{"formula": "gaseous Zr(MeCp)(OMe)⁻", "case": "anion of: methoxo(methylcyclopentadienyl)zirconium", "xc": "ωB97M-V//ωB97X-D3(BJ)", "remark": "a ground state's spin is unsure", "multiplicity of the most stable spin state": 2}
{"formula": "gaseous AlH(vinyl)", "case": "name: hydrido(vinyl)aluminium", "xc": "ωB97M-V without VV10//ωB97X-D3(BJ)", "permanent dipole moment [D]": 0.70}
{"formula": "bare TiN(100) surface relative to an amorphous Si₃N₄ surface with NH₂ and NH densities of 4.3 and 4.3 nm⁻²", "case": "initial uptake of RuO4 after the inhibitor N,N-dimethylaniline (100 Pa; a full layer wherever it stays), p_precursor = 10 Pa", "xc": "transition-state theory on optB88-vdW//r2SCAN+rVV10 (no better than guessing on published processes)", "remark": "r2SCAN+rVV10 missed its lab check on sticking probabilities; first steps on ideal surfaces, not a film's selectivity; one patch of a glass that a learned potential made; the slab has a lower form; this approach missed its lab check on selectivity", "log10 of the uptake rate ratio, TiN(100) versus Si₃N₄, 150 °C": 7.9, "log10 of the uptake rate ratio, TiN(100) versus Si₃N₄, 250 °C": 7.3}
{"formula": "glassy InGaZnO₄", "case": "O atom (bonded to 3 In and 1 Ga; to 2 In and 1 Ga without the defect; 3.15 Å from the defect) at interstitial H (charge -1; as H on metal; nearest metals Zn at 1.8 Å, In at 1.8 Å, In at 2.6 Å, In at 3.2 Å and Ga at 3.3 Å)", "xc": "r²SCAN", "remark": "not checked against measurements; a learned potential made the glass; usually not the lowest form at this charge; includes a lasting rearrangement of the glass; without the cell's charged background, about 0.2 eV higher per unit of positive charge; with the core hole its sign may differ", "initial-state O 1s core-level binding energy shift relative to the O average in the defect-free film [eV]": -0.07, "initial-state O 1s core-level binding energy shift relative to the same atom in the defect-free structure [eV]": 0.11}
{"formula": "indium zinc oxide (amorphous, 1 In per 1 Zn)", "case": "In atom (bonded to 5 O; 3.52 Å from the defect) at interstitial H (charge +1; as a hydroxyl; nearest metals Zn at 2.5 Å, In at 2.6 Å, In at 2.6 Å, Zn at 2.6 Å and Zn at 2.9 Å)", "xc": "LAK on r2SCAN geometries", "remark": "such values missed their lab check, which had only other elements; a learned potential made the glass; includes a lasting rearrangement of the glass", "indium-115 quadrupolar coupling C_Q [MHz]": -98}
{"formula": "bare W(110) surface", "case": "C atom (in C6H6N; bonded to H and 2 C, and to W of the surface; C-C 1.46 to 1.47 Å, C-surface W 2.18 Å; one of 3 alike) of the adsorbed product of the step aniline → NHPh* + H* (aniline dissociates at a bond to H), areal coverage of 0.88 per square nanometer", "xc": "r2SCAN on r2SCAN+rVV10 geometries", "remark": "the product may have lower forms", "initial-state Bader charge of C (no core hole) [e]": -0.18, "final-state partial charge on C from Bader analysis, including the charge of the core hole [e]": -1.24, "ΔN_Bader of the adsorbate (core-hole state minus ground state, overestimates charge transfer)": 0.88, "range (max − min) of C 1s shifts over like atoms in the initial-state approximation [eV]": 0.09}
{"formula": "polar orthorhombic (Pca21) HfO₂ with Sm on 18.8% of the cation sites and compensating vacancies on 4.69% of the O sites", "case": "zero external stress, one Hf₂₆Sm₆O₆₁ SQS supercell, one domain, index 1 for the long axis and 3 for the polar axis, pointing along P relative to fluorite", "xc": "PBEsol", "remark": "not checked against measurements; the polar phase is strongly distorted", "piezoelectric tensor component e33 [C m⁻²]": -0.56, "piezoelectric tensor component e31 [C m⁻²]": -0.21, "piezoelectric tensor component e32 [C m⁻²]": -0.32, "piezoelectric tensor component e15 [C m⁻²]": 0.17, "piezoelectric tensor component e24 [C m⁻²]": 0.59}
{"formula": "Mo guest atoms at the symmetric (202̄1)[12̄10] tilt boundary of hcp Ru", "case": "1.39 solute atoms/nm²", "xc": "PBEsol", "remark": "the same calculation in r2SCAN missed its lab check", "E_seg at the most stable site (reference: most stable site in bulk Ru, negative = bound) [eV]": -0.22}
{"formula": "dissociative electron attachment to gas-phase GaBr₂I yielding I⁻ and GaBr₂", "xc": "r2SCAN-D4//ωB97X-D3(BJ)", "remark": "not checked against measurements", "thermochemical onset at 0 K [eV]": -0.20}
{"formula": "monoclinic HfO2", "sg": "P21/c", "case": "Si on Hf's site, net spin 1 μB at charge +1 and 0 μB at charge 0", "xc": "HISS", "remark": "such values missed their lab check", "classical (Franck-Condon) emission energy for radiative electron capture at charge +1 [eV]": 3.80}
{"formula": "C substituting for O, with F added, near the a-Al₂O₃/a-InGaZnO₄ interface", "case": "1.2 Å into the a-InGaZnO₄ from interface 1", "xc": "HISS", "remark": "one site in one model; shallow levels aren't counted; a nearby site is lower; a lower state of another sort isn't counted; includes a wider rearrangement of the stack", "Fermi-level-independent charge state in the band gap of amorphous InGaZnO₄ [e]": 3}
{"formula": "the gas-phase dissociative ionization e⁻ + POBr2 → PBr2 + O⁺ + 2 e⁻", "xc": "ωB97M-V//ωB97X-D3(BJ)", "remark": "not checked against measurements", "thermochemical onset at 0 K [eV]": 18.60}
{"formula": "AlN", "sg": "P63mc", "case": "Y on Al's site at the I1 stacking fault on (0001), charge 0", "xc": "PBEsol on r2SCAN geometries", "remark": "not checked against measurements", "ΔE_seg (site adjacent to the fault plane, nearest position, negative = segregation favored) [eV]": -0.081}
{"formula": "amorphous In-Ga-Zn oxide (In:Ga:Zn = 2:1:1)", "case": "In atom (bonded to 5 O; 3.27 Å from the defect) at interstitial H (charge +1; as a hydroxyl; nearest metals Zn at 2.5 Å, In at 2.6 Å, In at 2.7 Å, In at 2.9 Å and In at 3.2 Å)", "xc": "r²SCAN", "remark": "such values missed their lab check, which had only other elements; a learned potential made the glass; the sign means little, as η is near 1", "indium-115 quadrupolar coupling C_Q [MHz]": 181, "asymmetry parameter of the nuclear quadrupole interaction": 0.97}
{"formula": "monoclinic ordered In₀.₁₂₅Al₀.₈₇₅N", "sg": "Cm", "case": "Co_Al defect, ordered-alloy cell, site 4b, N coordination number 4, mean interatomic distance to these N atoms 1.89 Å", "xc": "HSE06", "shortest Co–N bond length, q = +1 [angstrom]": 1.86, "Co dopant offset from the lattice site at q = +1 [angstrom]": 0.01, "shortest Co–N bond length, q = 0 [angstrom]": 1.91, "Co dopant offset from the lattice site at q = 0 [angstrom]": 0.02, "shortest Co–N bond length, q = -1 [angstrom]": 1.99, "Co dopant offset from the lattice site at q = -1 [angstrom]": 0.02}
{"formula": "polar o-HfO₂ co-doped with cation-site La (3.12%) and anion-site F (1.56%)", "case": "fully relaxed, one Hf₃₁LaO₆₃F SQS, lowest unconstrained polarization switching pathway found for 32 f.u.", "xc": "LDA", "remark": "not checked against measurements", "ferroelectric switching barrier [meV per formula unit]": 60.1}
{"formula": "amorphous Si3N4 with 4.3 NH2 and 4.3 NH per nm², carrying the product of N-H* + WCl5 → N-WCl4* + HCl", "case": "reaction WCl4* + H2 → WHCl3* + HCl, 1.16 nm² cell, gas at 10 Pa", "xc": "transition-state theory on HSE06-D3(BJ)//r2SCAN+rVV10", "remark": "not checked against measurements; its edge-sharing tetrahedra may be unusually reactive; one patch of a glass that a learned potential made; the slab has a lower form", "Arrhenius activation energy of the reaction from the adsorbed state at 250 °C [eV]": 1.21, "log10(k/s⁻¹) from the adsorbed state at 250 °C": -1.2, "log kb (base 10, backward reaction, s⁻¹) at 250 °C": 7.2, "activation energy from the local Arrhenius slope for gaseous product desorption at 250 °C [eV]": 0.43, "common logarithm of k_des in s⁻¹ for the volatile product at 250 °C": 10.9, "log10 of the fraction of impinging molecules that react at 250 °C": -14.4}
{"formula": "amorphous SiO₂ with 4.1 OH/nm²", "case": "reaction O-H* + HfCp2Cl2 → O-Hf(C5H5)Cl2* + CpH (HfCp2Cl2 = dichlorobis(cyclopentadienyl)hafnium) at a full inhibitor layer of acetic acid (bound by AcOH + OH* → C2H3O2* + H2O; 3.4 per nm²), less one molecule per cell,, supercell area of 1.45 nm²", "xc": "ωB97M-V//r2SCAN+rVV10", "remark": "not checked against measurements; one patch of a glass that a learned potential made; the slab has a lower form", "apparent activation energy relative to the separated reactants [eV]": 0.89, "activation barrier from the adsorbed state [eV]": 1.96, "inhibitor-induced shift in transition-state energy (inhibited minus uninhibited surface, each at its best site) [eV]": 0.71, "ΔEr for forming the adsorbed products from the non-interacting reactants [eV]": -0.59, "overall energy change of reaction from isolated reactants to isolated products [eV]": -0.09}
{"formula": "an SnS-type monolayer of SnS", "case": "at +4% strain along the armchair axis with the other axis held, in a form with the cell's two metals shifted opposite ways, on the polar form's lattice", "xc": "PBEsol", "remark": "not checked against measurements", "energy difference ΔE relative to the polar phase [meV per 4-atom cell]": 32.49}
{"formula": "*CH₃I → *CH₃ + *I on the N/Ti-terminated TiN(100) facet", "xc": "rev-vdW-DF2", "remark": "not checked against measurements", "reaction energy for separately adsorbed reactants and products [eV]": -1.34}
{"formula": "one Hf-for-Si substitution 4.2 Å deep in TaSi₂(101̄2) with Si termination", "xc": "RPBE on rescaled rev-vdW-DF2 geometries", "remark": "the same calculation in rev-vdW-DF2 missed its lab check on pure metals", "E_f(Hf_Si) with respect to solid Hf and Si [eV]": 1.59}
{"formula": "CH₃C(CH₂)CCH adsorbed on Ru/Si-terminated CsCl-type RuSi(110)", "xc": "RPBE//rev-vdW-DF2", "remark": "the same calculation in rev-vdW-DF2 missed its lab check on binding energies", "harmonic-oscillator adsorption free energy at 10 Pa, 200 °C [eV]": 0.58, "harmonic-oscillator adsorption free energy at 10 Pa, 300 °C [eV]": 0.90, "harmonic-oscillator adsorption free energy at 10 Pa, 400 °C [eV]": 1.22}
{"formula": "the gas-phase ion-pair formation e⁻ + SiH2(OMe)2 → SiH2(OMe)⁺ + OCH3⁻ + e⁻", "xc": "ωB97M-V//ωB97X-D3(BJ)", "remark": "not checked against measurements", "thermochemical onset at 0 K [eV]": 10.45}
{"formula": "indium gallium oxide (amorphous, 3 In per 1 Ga)", "case": "O atom (neighbours In at 2.13 Å (which has 5 O), In at 2.16 Å (6 O), In at 2.22 Å (5 O), In at 2.31 Å (6 O)), pristine, quenched model 3, 1 eV broadening, energies calibrated against the measured ZnO peak", "xc": "r2SCAN with half a core hole", "remark": "not checked against measurements; a learned potential made the glass", "O K-edge σ_abs at peak 1 of 4 [Mb]": 1.62, "σ_abs at O K-edge peak 2 of 4 [Mb]": 0.63, "O K-edge XANES intensity at the top of peak 3 of 4 (as a cross section) [Mb]": 0.78, "peak absorption cross section σ_peak at the oxygen K edge (4th peak out of 4) [Mb]": 0.42}